α-molybdenum diboride
functional: rev-vdW-DF2
elastic constant C13: 217.6 GPa
elastic constant C33: 408.1 GPa
elastic constant C44: 148.4 GPa
Poisson's ratio (Hill average): 0.265
longitudinal speed of sound in a polycrystal: 8.442 km/s
transverse speed of sound in a polycrystal: 4.774 km/s

MgZrTe2 [P63/mmc]
functional: DFT (r2SCAN)
elastic constant C13: 52.35 GPa
elastic constant C33: 123.5 GPa
elastic constant C44: 48.40 GPa
Poisson's ratio (Hill average): 0.269
longitudinal speed of sound in a polycrystal: 4.423 km/s
transverse speed of sound in a polycrystal: 2.488 km/s

TlHBr2 [I4/mcm]
functional: DFT (PBEsol)
elastic constant C13: 13.85 GPa
elastic constant C33: 18.57 GPa
elastic constant C44: 6.76 GPa
Poisson's ratio (Hill average): 0.326
longitudinal speed of sound in a polycrystal: 2.214 km/s
transverse speed of sound in a polycrystal: 1.125 km/s

Ba5Bi2OTe [#123]
functional: DFT (PBEsol)
elastic constant C13: 17.84 GPa
elastic constant C33: 60.97 GPa
elastic constant C44: 14.08 GPa
Poisson's ratio (Hill average): 0.264
longitudinal speed of sound in a polycrystal: 3.131 km/s
transverse speed of sound in a polycrystal: 1.773 km/s

MoVS2Se2 [#187]
functional: rVV10
elastic constant C13: 16.25 GPa
elastic constant C33: 49.43 GPa
elastic constant C44: 11.61 GPa
largest spin moment on one atom: 0.750 μB
Poisson's ratio (Hill average): 0.257

CaLaPTe [#160]
functional: SG4
elastic constant C13: 38.32 GPa
elastic constant C33: 82.36 GPa
elastic constant C44: 41.10 GPa
Poisson's ratio (Hill average): 0.252
longitudinal speed of sound in a polycrystal: 4.501 km/s
transverse speed of sound in a polycrystal: 2.593 km/s

K2CaTa2O7 [#139]
functional: DFT (PBEsol)
elastic constant C13: 42.93 GPa
elastic constant C33: 138.1 GPa
elastic constant C44: 33.79 GPa
Poisson's ratio (Hill average): 0.262
longitudinal speed of sound in a polycrystal: 5.666 km/s
transverse speed of sound in a polycrystal: 3.218 km/s

BeNi2Si [#123]
functional: hybrid DFT (HSE06)
elastic constant C13: 174.6 GPa
elastic constant C33: 270.0 GPa
elastic constant C44: 121.9 GPa
Poisson's ratio (Hill average): 0.343